DFT results

## a-InGaZnO4 (cooling rate 270 K/ps), O atom (bonded to 2 In, 1 Ga and 1 Zn; 3.43 Å from the defect) at interstitial H (charge -1; as a hydroxyl; nearest metals In at 2.5 Å, In at 2.5 Å, In at 2.8 Å, Zn at 2.8 Å and In at 3.0 Å)
HSE06 on r²SCAN geometries results
remark: such values missed their lab check; a learned potential made the glass; metals trap two of the electrons, and in HSE06 such forms are almost never as stable as charge +1
¹⁷O quadrupolar coupling constant C_Q: -3.23 MHz

## amorphous oxide with a metal composition of In:Ga:Zn = 1:1:2, O atom (neighbours Ga at 1.83 Å (which has 4 O), Zn at 2.16 Å (5 O), Zn at 2.18 Å (5 O), In at 2.19 Å (5 O); 3.35 Å from the defect) at an O vacancy (charge +2; the missing O was bonded to 2 In and 2 Zn; nearest metals Zn at 1.7 Å, In at 2.6 Å, Ga at 3.0 Å, Zn at 3.1 Å and Zn at 3.2 Å)
HSE06 on r²SCAN geometries results
remark: such values missed their lab check; a learned potential made the glass; includes a lasting rearrangement of the glass
¹⁷O quadrupolar coupling constant C_Q: 3.53 MHz
quadrupole asymmetry parameter η: 0.67

## amorphous oxide with a metal composition of In:Ga:Zn = 2:1:1, O atom (bonded to 4 In; 2.41 Å from the defect) at an O vacancy holding two H (charge +2; as one H on metal and a hydroxyl; the missing O was bonded to 3 In; nearest metals In at 1.9 Å, In at 2.1 Å, In at 2.3 Å, In at 3.1 Å and Ga at 3.3 Å)
LAK on r²SCAN geometries results
remark: such values missed their lab check; a learned potential made the glass
¹⁷O quadrupolar coupling constant C_Q: -1.55 MHz

## amorphous oxide with a metal composition of In:Ga:Zn = 4:2:3, O atom (bonded to 1 In, 1 Ga and 1 Zn; 2.74 Å from the defect) at interstitial H (charge -1; as a hydroxyl; nearest metals Zn at 2.6 Å, In at 2.6 Å, In at 2.7 Å, Ga at 2.8 Å and Ga at 3.1 Å)
r²SCAN results
remark: such values missed their lab check; a learned potential made the glass; it may ionize in a larger cell; metals trap two of the electrons, and in HSE06 such forms are almost never as stable as charge +1
¹⁷O quadrupolar coupling constant C_Q: 3.17 MHz
quadrupole asymmetry parameter η: 0.40

## amorphous oxide with a metal composition of In:Ga:Zn = 1:1:4, O atom (bonded to 4 Zn; 3.05 Å from the defect) at an O vacancy holding one H (charge +1; as H on metal; the missing O was bonded to 1 Ga and 2 Zn; nearest metals Zn at 1.9 Å, Ga at 1.9 Å, Zn at 2.3 Å, Zn at 3.5 Å and In at 3.6 Å)
LAK on r²SCAN geometries results
remark: such values missed their lab check; a learned potential made the glass
¹⁷O quadrupolar coupling constant C_Q: 1.27 MHz

## amorphous indium zinc oxide with an atomic In:Zn ratio of 1:1, O atom (bonded to 1 In and 3 Zn; to 1 In and 2 Zn without the defect; 3.02 Å from the defect) at an O vacancy (charge 0; the missing O was bonded to 3 In and 1 Zn; nearest metals In at 2.0 Å, In at 2.4 Å, Zn at 2.6 Å, In at 2.8 Å and Zn at 3.4 Å)
LAK on r²SCAN geometries results
remark: such values missed their lab check; a learned potential made the glass
¹⁷O quadrupolar coupling constant C_Q: -2.03 MHz

## amorphous In-Ga-Zn oxide (In:Ga:Zn = 2:1:2), O atom (bonded to 1 In and 3 Zn at 1.91 to 2.22 Å), defect-free, quenched sample 1
LAK on r²SCAN geometries results
remark: such values missed their lab check; a learned potential made the glass
¹⁷O quadrupolar coupling constant C_Q: 1.61 MHz

## am-Ga2O3, O atom (bonded to 3 Ga; 3.04 Å from the defect) at an O vacancy holding two H (charge +2; as one H on metal and a hydroxyl; the missing O was bonded to 3 Ga; nearest metals Ga at 1.8 Å, Ga at 1.8 Å, Ga at 2.6 Å, Ga at 3.1 Å and Ga at 3.5 Å)
r²SCAN results
remark: such values missed their lab check; a learned potential made the glass
¹⁷O quadrupolar coupling constant C_Q: 6.17 MHz
quadrupole asymmetry parameter η: 0.55